Q: What does DFT (r2SCAN) give for N5 Ta1 W4 (P6̄m2)?
A: The DOS within ~0.4 eV of E_F is 0.435 states/eV per atom.

Task: estimate the hybrid DFT (HSE06) result for a neutral selenium-on-tellurium antisite defect (site 2 of 4) in Ga1 In6 Se3 Te4 (Cm) (supercell size: 42 atoms).
Answer: DOS within ~0.4 eV of E_F 0.325 states/eV per atom

Task: estimate the HISS result for Ag6InAl (R-3).
Answer: DOS within ~0.4 eV of E_F 0.228 states/eV per atom

Q: What does hybrid DFT (HSE06) give for silver substituting for platinum (4-fold site) in Al4 Ir1 Pt3 Sr2 (C222) (1/9 substitution)?
A: The DOS within ~0.4 eV of E_F is 0.393 states/eV per atom.

Task: estimate the hybrid DFT (HSE06) result for magnesium substituting for tantalum in C15 TaV₂ (1/8 substitution).
Answer: DOS within ~0.4 eV of E_F 0.701 states/eV per atom

Task: estimate the DFT (r2SCAN) result for the neutral tin vacancy (site 1 of 4) in Ga1 Mn6 Sn5 Zr1 (P6̄m2) (supercell size: 39 atoms).
Answer: DOS within ~0.4 eV of E_F 0.621 states/eV per atom, spin polarisation of the electronic states near the Fermi level -36.27 % and maximum local spin moment 3.828 μ_B

Q: What does hybrid DFT (HSE06) give for a neutral Y vacancy (next to 3 Mg, 12 Rh and 1 Y) in MgY3Rh8 (Cm) (36-atom cell)?
A: The DOS within ~0.4 eV of E_F is 0.540 states/eV per atom.

Q: What does HISS give for the neutral silicon vacancy (site 4 of 4) in Co5 Ni3 Si4 (Pm) (supercell size: 24 atoms)?
A: The DOS within ~0.4 eV of E_F is 0.179 states/eV per atom, the spin polarisation of the electronic states near the Fermi level is 23.73 %, the total magnetic moment per cell is 15.91 μ_B and the maximum local spin moment is 1.873 μ_B.

Task: estimate the DFT (r2SCAN) result for Al1 Ga8 Pd6 (R3̄).
Answer: DOS within ~0.4 eV of E_F 0.246 states/eV per atom

Task: estimate the DFT (r2SCAN) result for a neutral Sn interstitial in Zr5Sn3S (P63/mcm) (36-atom cell) (remark: doubtful: the average over energy may be far from the value at the Fermi level itself, and can even change the other way).
Answer: DOS within ~0.4 eV of E_F 0.444 states/eV per atom

Task: estimate the r2SCAN+rVV10 result for aluminum substituting for indium (next to 3 Co and 3 Cu) in Co1 Cu1 In3 (P3m1) (1/18 substitution).
Answer: DOS within ~0.4 eV of E_F 0.391 states/eV per atom

Q: What does hybrid DFT (HSE06) give for aluminum substituting for rhodium in Nb1 Rh3 (Pm3̄m) (8.33% Al substitution)?
A: The DOS within ~0.4 eV of E_F is 0.335 states/eV per atom.

Task: estimate the rMS-RPBEl result for Au1 Ba2 Ga3 Ge4 (P4̄m2).
Answer: DOS within ~0.4 eV of E_F 0.340 states/eV per atom

Q: What does DFT (PBEsol) give for a neutral Zr-on-Sb antisite in Zr6IrSb2 (P31m) (27-atom cell)?
A: The DOS within ~0.4 eV of E_F is 0.910 states/eV per atom.

Task: estimate the DFT (r2SCAN) result for Ir3 Rh1 Si4 (Pm).
Answer: DOS within ~0.4 eV of E_F 0.355 states/eV per atom

Task: estimate the hybrid DFT (HSE06) result for Sr3MgAl8 (R3m) (remark: doubtful).
Answer: DOS within ~0.4 eV of E_F 0.473 states/eV per atom

Task: estimate the vdW-DF-C09 result for Ti substituting for V in Ca2VIr3 (P63/mmc) (1 in 6).
Answer: DOS within ~0.4 eV of E_F 0.713 states/eV per atom

Q: What does DFT (PBEsol) give for a neutral Rh interstitial in ScRh3B (Pm-3m) (35-atom cell)?
A: The DOS within ~0.4 eV of E_F is 0.559 states/eV per atom.

Task: estimate the DFT (r2SCAN) result for Li3LaAg2Au2 (C2/m).
Answer: DOS within ~0.4 eV of E_F 0.389 states/eV per atom

Q: What does hybrid DFT (HSE06) give for ruthenium substituting for iron in Ca1 Fe6 Ge6 (P6/mmm) (1/18 substitution) (remark: doubtful: the run may have ended in a false, metastable or unconverged electronic or spin state)?
A: The DOS within ~0.4 eV of E_F is 0.238 states/eV per atom, the spin polarisation of the electronic states near the Fermi level is -7.25 %, the total magnetic moment per cell is 1.552 μ_B and the maximum local spin moment is 2.843 μ_B.

Task: estimate the hybrid DFT (HSE06) result for a neutral copper-on-tellurium antisite defect (next to 3 Ag, 2 Sn and 1 Te) in Ag1 Cu1 Sn1 Te3 (P2₁/m) (supercell size: 24 atoms) (remark: doubtful: the cells may differ in a second way, such as a distortion that only some of them made, so their differences needn't come from the stated change).
Answer: DOS within ~0.4 eV of E_F 0.348 states/eV per atom

Q: What does DFT (LDA) give for the neutral niobium vacancy in Mo2 Nb2 W3 (R3̄m) (supercell size: 28 atoms)?
A: The DOS within ~0.4 eV of E_F is 0.589 states/eV per atom.

Q: What does SCAN+rVV10 give for Eu1 P1 Pd1 (P6₃/mmc)?
A: The DOS within ~0.4 eV of E_F is 2.224 states/eV per atom, the spin polarisation of the electronic states near the Fermi level is 88.13 % and the maximum local spin moment is 6.486 μ_B.

Q: What does DFT (r2SCAN) give for silver substituting for iridium in Al3 Ir1 Mg2 (R3̄m) (1/8 substitution)?
A: The DOS within ~0.4 eV of E_F is 0.343 states/eV per atom.